Computed values

AlInP2 (space group P-4m2), vacancy-mediated Al self-diffusion, ion charge: 3, path: the easiest that leads in all three directions by r²SCAN on a learned potential's paths => 3D percolation barrier for hops only between the migrating ion's own lattice sites 3.35 eV
SrLuCuS3 (space group Cmcm), S vacancy, site 8f at 0 0.37 0.56, in the growth that favours it most by r²SCAN with HSE06 band edges (remark: further charges may be stable) => charge-state +2 formation energy (EF at the VB maximum) 0.42 eV, charge-state +1 formation energy (EF at the VB maximum) 1.52 eV, charge-state 0 formation energy (EF at the VB maximum) 2.88 eV